Computed values

Crystal, System, Theory, Remark, Result
the reaction CH4* → CH3* + H* on Al/Ni-terminated NiAl(110), -, harmonic transition-state theory on r2SCAN+rVV10//rev-vdW-DF2, the same calculation in rev-vdW-DF2 missed its lab check on barriers, "log10 of the forward rate constant in s⁻¹ (200 °C) -1.7; log10 of the forward rate constant in s⁻¹ (300 °C) 0.5; log10 of the forward rate constant in s⁻¹ (400 °C) 2.0; log10 of the backward rate constant in s⁻¹ (300 °C, per site at unit coverages) 5.1; log10 of the reaction probability per collision from the gas (300 °C) -11.1"
reaction Ni(CH2CHCH2)(Cp)* + H* → Ni(Cp)* + CH3CHCH2* on Ni-terminated δ-Ni2Si(100) (axes b < a < c), -, harmonic transition-state theory on optB88-vdW//rev-vdW-DF2, "the same calculation in rev-vdW-DF2 missed its lab check on barriers; only an estimate, as no saddle converged", "log10 of the forward rate constant in s⁻¹ (200 °C, per site at unit coverages) 6.1; log10 of the forward rate constant in s⁻¹ (300 °C, per site at unit coverages) 7.4; log10 of the forward rate constant in s⁻¹ (400 °C, per site at unit coverages) 8.3; log10 of the backward rate constant in s⁻¹ (300 °C, per site at unit coverages) 0.5"
the reaction CH2CH* → C2H2* + H* on Si-terminated CoSi2(111), -, harmonic transition-state theory on RPBE//rev-vdW-DF2, -, "log10 of the forward rate constant in s⁻¹ (200 °C) 3.2; log10 of the forward rate constant in s⁻¹ (300 °C) 5.0; log10 of the forward rate constant in s⁻¹ (400 °C) 6.2; log10 of the backward rate constant in s⁻¹ (300 °C, per site at unit coverages) 3.9"
"fragmentation of Ru(10-11)-bound BN(C(CH3)(NCH3))(CH3) into adsorbed atomic boron and adsorbed N,N'-dimethylacetamidinate (Me-amd)", "Me-amd: N,N'-dimethylacetamidinate", harmonic transition-state theory on optB88-vdW//rev-vdW-DF2, the same calculation in rev-vdW-DF2 missed its lab check on barriers, "log10 of the forward rate constant in s⁻¹ (200 °C) 1.0; log10 of the forward rate constant in s⁻¹ (300 °C) 3.0; log10 of the forward rate constant in s⁻¹ (400 °C) 4.4; log10 of the backward rate constant in s⁻¹ (300 °C, per site at unit coverages) 4.3"
the reaction Al(Me-amd)* → Al* + Me-amd* on Rh(111), "Me-amd: N,N'-dimethylacetamidinate", harmonic transition-state theory on rev-vdW-DF2, this method missed its lab check on barriers, "log10 of the forward rate constant in s⁻¹ (200 °C) 2.6; log10 of the forward rate constant in s⁻¹ (300 °C) 3.9; log10 of the forward rate constant in s⁻¹ (400 °C) 4.9; log10 of the backward rate constant in s⁻¹ (300 °C, per site at unit coverages) 10.2"
Al(C2H5)3F* dissociation to Al(C2H5)2F* + C2H5* on Al3Ti(110)-Al, -, harmonic transition-state theory on rev-vdW-DF2, this method missed its lab check on barriers, "log10 of the forward rate constant in s⁻¹ (200 °C) 7.6; log10 of the forward rate constant in s⁻¹ (300 °C) 8.4; log10 of the forward rate constant in s⁻¹ (400 °C) 8.9; log10 of the backward rate constant in s⁻¹ (300 °C, per site at unit coverages) 6.4"
"Ti(NH3)I2(a) → TiI2(a) + NH3(a), TiN(100), N/Ti termination", -, harmonic transition-state theory on rev-vdW-DF2, this method missed its lab check on barriers, "log10 of the forward rate constant in s⁻¹ (200 °C) 10.6; log10 of the forward rate constant in s⁻¹ (300 °C) 10.9; log10 of the forward rate constant in s⁻¹ (400 °C) 11.1; log10 of the backward rate constant in s⁻¹ (300 °C, per site at unit coverages) 11.3"
CF2O(ads) → CFO(ads) + F(ads) on the Ir(111) surface, -, harmonic transition-state theory on optB88-vdW//rev-vdW-DF2, the same calculation in rev-vdW-DF2 missed its lab check on barriers, "log10 of the forward rate constant in s⁻¹ (200 °C) 12.0; log10 of the forward rate constant in s⁻¹ (300 °C) 12.1; log10 of the forward rate constant in s⁻¹ (400 °C) 12.2; log10 of the backward rate constant in s⁻¹ (300 °C, per site at unit coverages) 5.8; log10 of the reaction probability per collision from the gas (300 °C) -1.3"